Computed values

Cd3Zn2SeTe4 [I-4m2], (100) surface, 6.6 Å film by hybrid DFT (HSE06) → calculated band gap 1.98 eV
LuRe2 [P63/mmc] by DFT (r2SCAN) → formation energy -0.35 eV per atom
β1-Cu3Al, Li on the Cu site (LiCu) (next to 4 Al and 4 Cu), 4.17% Li substitution by DFT (PBEsol) → density of states within about 0.4 eV of the Fermi level 0.276 states/eV per atom
monoclinic ordered Hf0.5Zr0.5Se0.5Te1.5 [Cm], nanosheet, 1 ML by SCAN+rVV10 → work function 4.88 eV
monoclinic MgGe2I6 [C2/m], nanosheet, 1 ML by hybrid DFT (HSE06) → electron affinity 3.23 eV
wurtzite-derived zinc silicon nitride, vanadium on the Si site, 1 of 8 replaced by hybrid DFT (HSE06) → calculated widest gap near the Fermi level 2.702 eV, calculated gap between filled and empty levels 2.702 eV, net spin moment of the cell 1 μB, largest spin moment on one atom 0.824 μB
monoclinic PdNiGe2(010) slab [P21/m], 3.5 Å thick film by MACE-MPA-0 (machine-learned potential) → surface energy 0.89 J/m²
MgCd6HgTe8 [P1], neutral Cd vacancy (site 2 of 6), 32-atom cell by DFT (r2SCAN) → mean outward shift of the defect site's first shell of neighbours -0.223 Å, largest shift of a host atom 0.273 Å
orthorhombic KRbAsOF5 [Imm2] by DFT (PBEsol) → mean electronic relative permittivity 2.128, long-wavelength refractive index (mean over directions) 1.459
orthorhombic indium dibromide(001) slab [Pnna], 15.5 Å thick film by HISS → calculated band gap 3.94 eV
tetragonal ScPd14Ag [P4/mmm], neutral Sc-on-Pd antisite defect (ScPd) (site 3 of 5), 32-atom simulation cell by DFT (r2SCAN) → mean outward shift of the defect site's first shell of neighbours -0.003 Å, largest shift of a host atom 0.012 Å
rhombohedral Cd2Zn5S5Te2 [R3m], neutral S monovacancy (VS) (site 5 of 5), 42-atom simulation cell by DFT (r2SCAN) → calculated widest gap near the Fermi level 1.077 eV, calculated gap between filled and empty levels 1.077 eV
tetragonal Co3Ni [I4/mmm] by PBEsol+DMFT → largest lasting moment of a d shell in the paramagnet 0.841 μB, largest instantaneous moment of a d shell 1.631 μB, mass enhancement of the quasiparticles 2.308
Y2Sc4AsS5 [P1] by DFT (r2SCAN) → bulk modulus 98 GPa
monoclinic Y4N2STe2 [C2/m], neutral Te monovacancy (VTe), 27-atom simulation cell by r2SCAN+D3(BJ)-ATM (remark: doubtful: the moment doesn't fit the electron count, so bands are partly filled on this k-mesh) → net spin moment of the cell 0.667 μB, largest spin moment on one atom 0.032 μB
Sr2ZnS3 [Pnma], Bi substituting for Zn, 1 in 8 by PET-OMat-S (machine-learned potential) → substitution energy 2.62 eV
tetragonal Sc2Ag3(110) slab [I4/mmm], 4.9 Å thick film by DFT (PBEsol) → density of states within about 0.2 eV of the Fermi level 0.924 states/eV per atom
monoclinic Ni2AlSi2Ge [P21] by HSEsol+SOC → calculated band gap 0.00 eV
RuCu4Al5 [Cm], neutral Al vacancy (next to 5 Al, 4 Cu and 2 Ru), 30-atom cell, from the pure elements by DFT (r2SCAN) → formation energy 2.42 eV
hexagonal TiIrGe [P-6m2] by r2SCAN+SOC → density of states within about 0.2 eV of the Fermi level 0.644 states/eV per atom, mean Fermi velocity 4.262 10⁵ m/s
Ba2Zn6Sn3 [P31m], Cs substituting for Ba, 1 in 6 by DFT (r2SCAN) → density of states within about 0.4 eV of the Fermi level 0.241 states/eV per atom
zirconium diiodide, Br on the I site (BrI) (site 1 of 2) in a sheet, 1 of 24 replaced by SevenNet-0 (machine-learned potential) → substitution energy -0.45 eV
monoclinic CaMoSiO5 [C2/c], In on the Si site (InSi), 1 of 4 replaced by DFT (r2SCAN) → substitution energy 4.72 eV
tetragonal TaTi5Fe2 [P-4m2] by DFT (r2SCAN) → density 7.408 g/cm³, mean distance to the nearest neighbour 2.522 Å, lattice constant a 4.839 Å, lattice constant c 5.092 Å, mean distance from Ta to its 14 nearest neighbours 2.850 Å, mean distance from Ti to its 14 nearest neighbours 2.864 Å